Simulation summary

Li3EuNb20O31N (P1) by r2SCAN (remark: the magnetic order is undecided) → net magnetic moment 0.09 μB/atom
Li$_2$Zr$_3$N$_4$ (#156) by r2SCAN → shear modulus 124 GPa, Young's modulus 293 GPa
BaMo$_6$O$_{12}$(10-11) surface (#148) by r2SCAN (remark: may be polar) → surface energy 0.93 J/m2
LiInSe2 (Pna21) by r2SCAN → electronic permittivity by r2SCAN 5.31
α-NaFeO2-type potassium bismuth sulfide by r2SCAN+rVV10 → bulk modulus 45 GPa
RhAl$_2$ (#225) by r2SCAN → shear modulus 39 GPa, Young's modulus 107 GPa
YRh$_2$(311) surface (#227) by r2SCAN (remark: on (311), next to Rh and Y) → barrier to splitting adsorbed N2 in r2SCAN 1.32 eV, transition-state energy for splitting N2 in r2SCAN -0.07 eV, energy of N2's fragments side by side in r2SCAN -1.86 eV
Ti3CrC4 (P63/mmc) by PBEsol → density 5.40 g/cm³, energy above competing phases 7 meV/atom, states at Fermi level 0.07 per eV per atom
LiCu$_4$Sb (#216), face: (1 0 0) by PBEsol, with faces that a learned potential relaxed and DFT didn't → formation energy of a 5 nm particle, from slabs that a learned potential relaxed and DFT didn't 0.019 eV per atom
HgZn$_2$Be$_3$Te$_6$ (#26) by r2SCAN → shear modulus 29 GPa, Young's modulus 72 GPa
Ca$_3$Ag$_8$PbV$_{16}$O$_{48}$ (#89) by r2SCANh → volume 14.2 Å³/atom
Ta$_5$C$_3$N (#8) by r2SCAN → bulk modulus 305 GPa
Na$_5$Cu$_3$Ti$_4$O$_{12}$ (#12) by r2SCAN → net magnetic moment 0.00 μB/atom
Na$_2$MnPt$_9$Si$_5$ (#5) by r2SCAN → volume 17.9 Å³/atom
Al35SbB12N48 (P1) by r2SCAN → formation energy -1.27 eV/atom
MnIrGa$_2$ (#139) by r2SCAN → bulk modulus 156 GPa
GeAs$_2$O$_7$ (#167) by r2SCAN+rVV10 → mean electron effective mass 0.47 m_e
La$_2$NiSi$_2$ (#63) by r2SCAN → volume 22.6 Å³/atom
Sn3Te4 (R-3m) by r2SCAN+rVV10 → net magnetic moment 0.00 μB/atom
Zn$_2$Sn$_3$Sb$_2$O$_{13}$(001) surface (#2) by r2SCAN → ionization energy 6.52 eV
Zr$_4$Tl$_2$C$_3$ (#164) by r2SCAN → density 8.73 g/cm³, energy above competing phases 71 meV/atom, cohesive energy 6.26 eV/atom, states at Fermi level 0.52 per eV per atom
Ru$_{15}$Os$_{16}$IrSi$_{32}$ (#229) by r2SCAN → density 11.70 g/cm³, energy above competing phases 33 meV/atom, cohesive energy 6.44 eV/atom, states at Fermi level 0.12 per eV per atom
WTeSe (#186) by HSE06 → theoretical band gap 1.44 eV
BAsO4 (C2221) by r2SCAN → theoretical band gap 5.01 eV
Dy$_2$Mg$_2$NiCuBi$_4$(01-18) surface (#160) by r2SCAN (remark: on the second side of (01−18), next to Ni) → barrier to splitting adsorbed H2 in r2SCAN 0.03 eV
Y$_4$N$_3$ (#166) by r2SCAN+rVV10 → net magnetic moment 0.00 μB/atom
ScRh$_3$Ga$_2$ (#164) by r2SCAN → formation energy -0.94 eV/atom
LaAl3Te6 (P4/ncc), (101) surface by r2SCAN+rVV10 → surface energy 0.42 J/m2
In12Ga11Si2P23 (P3m1) by r2SCANh → formation energy -0.38 eV/atom
BaPaTaO$_6$ (#149) by r2SCAN → electronic permittivity by r2SCAN 3.76
Y$_4$Hf$_5$N$_{10}$ (#12) by r2SCAN → formation energy -1.95 eV/atom
CeThO$_4$(10-12) surface (#164) by r2SCAN+rVV10 → surface energy 1.19 J/m2